perovskite cell of 8 BaZrO3 units with 1 of its zirconium atoms replaced by silicon, stress-free, space group P1, pseudocubic axes a ≤ b ≤ c; PBEsol (remark: not checked against measurements; its symmetry isn't settled); lattice constant a: 4.128 Å; lattice constant b: 4.135 Å; lattice constant c: 4.136 Å; volume per formula unit: 70.59 Å³; mean bond angle at the anions that join octahedra: 173.0 degrees
Mo [Im-3m], ordered alloy with W substituting for 1 of 16 Mo atoms, charge-neutral Mo15W cell with Pm-3m symmetry, uniaxial tensile loading along [100], all other stress components relaxed to zero; r2SCAN (remark: not checked against measurements; earlier instabilities weren't tested); ideal tensile strength (first peak of the true stress): 31.5 GPa; engineering tensile strain at the peak stress: 12.5 %
α-cristobalite SiO2(101) with 4.9 single silanols per nm², band of the O-H stretch of hydrogen-bonded OH2 bonded to La (one mode per cell) at the reacting site after the step La-O-H* + Hf(NMe2)4 → La-O-Hf(NMe2)3* + HNMe2 (earlier: LaCp3 binds at O-H and loses Cp as CpH, then H2O replaces the grafted group's Cp with OH, releasing CpH (twice)), 1.6 nm² cell; PBEsol (remark: not checked against measurements; another conformer than in r2SCAN+rVV10; other bonds also changed, which the equation doesn't show; the product may have lower forms; rough, from few k-points); infrared intensity (per cell, summed over both in-plane directions): 42 km/mol
ligand redistribution TiF4(g) + Ga(CH3)3(g) → Ti(CH3)F3(g) + Ga(CH3)2F(g); ωB97M-V//ωB97X-D3(BJ) (remark: not checked against measurements; DFT didn't confirm the whole path); transition-state enthalpy at 298 K (relative to the separated reactants, singlet path, step 1 of 2): -0.4 kJ/mol
In-Zn-O in the amorphous phase (In:Zn at. ratio 1:5), Zn atom (neighbours O at 1.89, 1.91 and 1.94 Å; nearest metal Zn at 2.71 Å; 1.85 Å from the defect) at an O vacancy (charge +2; the missing O was bonded to 4 Zn; nearest metals Zn at 1.9 Å, Zn at 1.9 Å, Zn at 2.1 Å, Zn at 2.3 Å and Zn at 3.4 Å); LAK on r2SCAN geometries (remark: such values missed their lab check; a learned potential made the glass; includes a lasting rearrangement of the glass); quadrupole coupling C_Q of ⁶⁷Zn: 50.7 MHz; field-gradient asymmetry η: 0.33
Ti_Al in the Ru(0001)/a-Al2O3/Ru(0001) stack, mixed O/Ru site (3 O, 2 Ru), 2.3 Å from the electrode's outermost plane at interface 1, 10.5×10¹³ cm⁻²; r2SCAN (remark: one site in one model); number of Bader electrons that the electrode gains from the defect: 0.09; length of the Ti atom's shortest bond, to O: 1.840 Å; Bader charge of the Ti atom: 1.88 e
interstitial H in non-crystalline In-Ge oxide of metal ratio In:Ge = 5:1, 155-atom supercell, sample 5; DD-PBE0 (remark: a learned potential made the glass; not checked against measurements); transition level below conduction band (+1/-1, between each charge's most stable site, counting only the hydride at -1): -0.84 eV; transition level below conduction band (+1/-1, between each charge's most stable site): -0.41 eV
otherwise H-saturated Si(111) surface, band of the twist of SiH2 bonded to Cl and Si (one mode per cell) at the reacting site after the step SiH2Cl2(g) → SiH2Cl* + Cl* (at two neighbouring top atoms (bare Si and bare Si)), cell area 1.2 nm²; PBEsol (remark: the product may have lower forms); harmonic wavenumber: 653 cm-1
gaseous SiMeCl2, name: dichloro(methyl)silicon; G0W0@ωB97X-D3(BJ)//ωB97X-D3(BJ) (remark: not checked against measurements); binding energy of occupied level 7 (counted from the highest, with levels of like energy grouped): 13.9 eV; binding energy of occupied level 8 (counted from the highest, with levels of like energy grouped): 15.1 eV; binding energy of occupied level 9 (counted from the highest, with levels of like energy grouped): 15.3 eV; binding energy of occupied level 10 (counted from the highest, with levels of like energy grouped): 16.7 eV; binding energy of occupied level 11 (counted from the highest, with levels of like energy grouped): 17.2 eV; binding energy of occupied level 12 (counted from the highest, with levels of like energy grouped): 23.3 eV
bare NiSi(010), in the setting Pnma, whose b is the shortest axis, W atom (bonded to 4 N, and to Ni of the surface) of intact adsorbed W(NtBu)2(NMe2)2, coverage 0.44 per nm²; r2SCAN on r2SCAN+rVV10 geometries (remark: the thin slab distorts; the surface is metastable, as it has a lower form; partly dissociated, with a bond stretched by over 18%); Bader charge of W (ground state): 1.94 e; Bader charge of W (with the core hole, counting its charge): 1.48 e; adsorbate's gain of Bader electrons with the core hole (which overstates the charge transfer): 1.19
amorphous In-Ga-Zn oxide (In:Ga:Zn = 1:3:6), O atom (bonded to 1 In and 2 Zn at 1.93 to 2.00 Å), defect-free, quenched sample 8; r2SCAN with semicore states (remark: such values missed their lab check; a learned potential made the glass); quadrupole coupling C_Q of ¹⁷O: 4.96 MHz
wet-etch step in which aqueous NH2O⁻ cleaves the Ge-H bond of the Ge cluster model Ge(GeH3)3-H, adduct-free direct pathway, 1 M etchant, 3 added explicit waters; ωB97M-V/SMD//B3LYP-D4 (remark: this method missed its lab check; ωB97M-V's barriers for Ge and SiGe are far above those from measured etch rates); Gibbs energy barrier at 25 °C (largest rise from the reactants or any minimum reached first): 122.9 kJ/mol; log10 of the Eyring rate per bond in s⁻¹ (25 °C, 1 mol/L of etchant): -8.7; log10 of the second-order Eyring rate constant per bond in L mol⁻¹ s⁻¹ (25 °C, dilute limit): -8.7